Computed values

ωB97M-V/SMD//B3LYP-D4 run on third transition state in the aqueous oxidation of the Si-H bond of Si(SiH3)2(OH)-H (a cluster model of silicon) by H2O2 with HCl, 3 further explicit waters, etchant at 1 mol/L, its parts already together, multistep oxidation; at this point: H-O forms, Si-H breaks, O-O breaks and 3 H transfers finished: Si-H Wiberg bond order (bond to the leaving group) = 0.63, IAO charge on the central Si atom = 0.76 e, net atomic charge of the leaving H from IAO population analysis = -0.18 e
ωB97M-V/SMD//B3LYP-D4 run on intermediate in the aqueous oxidation of the Si-H bond of Si(SiH3)2(OH)-H (a cluster model of silicon) by H2SO5, 3 further explicit waters, etchant at 1 mol/L, its parts already together, multistep oxidation; at this point: adduct finished: Si-H Wiberg bond order (bond to the leaving group) = 0.93, IAO charge on the central Si atom = 0.61 e, net atomic charge of the leaving H from IAO population analysis = -0.13 e
ωB97M-V/SMD//B3LYP-D4 run on intermediate in the aqueous oxidation of the Si-H bond of Si(GeH3)3-H (a cluster model of SiGe) by H2O2 with NH3, 3 further explicit waters, etchant at 1 mol/L, its parts already together, multistep oxidation; at this point: adduct finished: Si-H Wiberg bond order (bond to the leaving group) = 0.90, IAO charge on the central Si atom = 0.46 e, net atomic charge of the leaving H from IAO population analysis = -0.15 e, bond order (Wiberg) of the new Si–O linkage = 0.37
ωB97M-V/SMD//B3LYP-D4 run on intermediate in the aqueous cleavage of the Si-H bond of SiH2(NH2)-H (a cluster model of hydrogen-rich nitride or polysilazane) by water, 3 further explicit waters, in pure water, associative path; at this point: adduct finished: Si-H Wiberg bond order (bond to the leaving group) = 0.91, IAO charge on the central Si atom = 0.98 e, net atomic charge of the leaving H from IAO population analysis = -0.20 e, bond order (Wiberg) of the new Si–O linkage = 0.54